Crystal, Symmetry, Functional, Remark, ΔEf [eV per atom]
trigonal SSnTe₇Zr₃, #156, LDA, -, -0.77
tetragonal NbRh, #123, BEEF-vdW, -, -0.42
PdGa3, Cmcm, r2SCAN, -, -0.24
Pb2Zn2S3Te, P3m1, r2SCAN, -, -0.57
tetragonal In₄IrPd₃, #123, MACE-MPA-0 (machine-learned potential), doubtful: it relaxed to a cell whose proportions differ from the given one's by over 8%, -0.39
HfNb3CN3, Pm-3m, HSE06, -, -1.14
hexagonal GaHf₄InN₂, #187, PBEsol, -, -1.18
tetragonal La₄SSe₂Sn, #139, r2SCAN, -, -1.98
T′-type La326, -, PBEsol, -, -2.57
monoclinic CsLi₂RbS₄Sn₂, #8, LDA, doubtful: it includes the strain energy of another functional's geometry, -1.05
Mg2ZnSTe2, Imm2, PBEsol+D3(BJ), -, -0.77
cubic Au₃In, #221, SG4, -, -0.12